Simulation summary

crystal; space group; functional; remark; result
rhombohedral Mn-Ni-Sn compound Mn3Ni3Sn2; No. 160; r²SCAN; metallic, and in good metals electrons carry most of the heat; "ratio of bulk to shear moduli (K/G) 3.34; vl 4.59 km s⁻¹; S-wave velocity VS 2.12 km s⁻¹; vm 2.39 km s⁻¹; Debye temperature θD 294 K; κL,min 0.84 W/m·K"
tetragonal Hf-Rh-In compound Hf4RhIn; No. 123; r²SCAN; -; "average QTAIM charge of Hf 0.67 e; average QTAIM charge of Rh -1.73 e; average QTAIM charge of In -0.94 e"
BaAg; Pnma; r²SCAN; metallic, and in good metals electrons carry most of the heat; "κel at room temperature from the Wiedemann–Franz relation 14 W/m·K; ratio of bulk to shear moduli (K/G) 2.08; vl 2.62 km s⁻¹; S-wave velocity VS 1.42 km s⁻¹; vm 1.58 km s⁻¹; Debye temperature θD 142 K; κL,min 0.28 W/m·K"
triclinic C28H16Cu2FeN12; No. 2; r2SCAN+rVV10; -; "minimum C–H interatomic distance 1.08 angstrom; minimum C–N interatomic distance 1.16 angstrom; shortest C–C distance 1.38 angstrom; minimum Cu–C interatomic distance 1.88 angstrom; minimum Fe–N interatomic distance 1.89 angstrom"
CsCeZn2Br8; R-3; r2SCAN+U; -; "average Bader volume per Cs atom 42.1 Å³; average Bader volume per Ce atom 21.3 Å³; average Bader volume per Zn atom 13.9 Å³; average Bader volume per Br atom 40.3 Å³"
monoclinic Tb4Fe3B6 (terbium iron boride); No. 12; r²SCAN; -; max. spin moment in a sphere (excl. 4f moments) 3.01 Bohr magnetons
monoclinic NaNi(CO3)(SO4); No. 4; r2SCAN+U; -; "DOS effective mass md* of the conduction band 13 mₑ; effective DOS Nc (T = 300 K) 1.2e+21 cm^-3; energy separation to the next conduction band of the same spin 0.01 eV; mh 3.3 mₑ; valence band DOS mass 7.7 mₑ; valence band effective density of states Nv at room temperature 5.3e+20 cm^-3"
LaVOTe2; C2/m; r²SCAN; -; net spin moment with SOC 2.23 μB per formula unit
tetragonal Sc2ZrAlO (scandium zirconium aluminum oxide); No. 123; r²SCAN; -; "abs(CQ) for Zr 3.58 MHz; highest pure quadrupole resonance frequency of zirconium 1.07 MHz; zz component of the Al electric-field-gradient tensor in its principal axis system 0.77 ×10²¹ V/m²; Al-site field-gradient asymmetry parameter 0.00; abs(CQ) for Al 2.72 MHz; highest pure quadrupole resonance frequency of aluminum 0.815 MHz"
orthorhombic Ba2MgP2 (barium magnesium phosphide); No. 36; r2SCAN+rVV10; -; "ratio of bulk to shear moduli (K/G) 1.66; vl 4.37 km s⁻¹; S-wave velocity VS 2.52 km s⁻¹; vm 2.80 km s⁻¹; Debye temperature θD 268 K; κL,min 0.54 W/m·K"
rhombohedral Sr-Cu-Zn compound SrCu2Zn; No. 160; r²SCAN; -; "free-carrier plasma energy without interband screening 5.90 eV; lowest bare plasma energy over all polarisations 3.40 eV; lowest bulk plasmon energy 7.51 eV; quasi-static Q_LSPR (−ε1/ε2) at 633 nm 1.8; solar absorptivity of the opaque material 29 %; visible light transmission (VLT) through a 10 nm film 54 %"
BaAu12Al6; R-3m; r²SCAN; -; "abs(CQ) for Al 3.76 MHz; highest pure quadrupole resonance frequency of aluminum 1.07 MHz"